Simulation summary

Compound & Case & Functional & Remark & Result \\
\hline
ferroelectric orthorhombic hafnium dioxide & Lu-for-Hf substitution, charge +1, spin 1, about C1 symmetry, nucleus: O with 2 Hf at 2.02 to 2.13 Å and 1 Lu at 2.39 Å, 2.96 Å from the atom with the most spin & r2SCAN on HSE06 geometries & a lower, rearranged state exists; the electron may be partly the host's own & oxygen-17 quadrupole coupling constant (QCC) -6.13 MHz; local spin population from Voronoi analysis 0.385 electrons \\
monoclinic zirconium oxide & N-for-O substitution next to a Mg-for-Zr substitution, charge 0, spin 1/2, on the O site with 3 Zr at a mean 2.09 Å, about C1 symmetry, nucleus: O with 3 Zr at 2.15 to 2.22 Å and 1 Mg at 2.28 Å, 2.68 Å from the atom with the most spin & PBEsol on HSE06 geometries & the sign means little, as η is near 1 & oxygen-17 quadrupole coupling constant (QCC) 0.76 MHz \\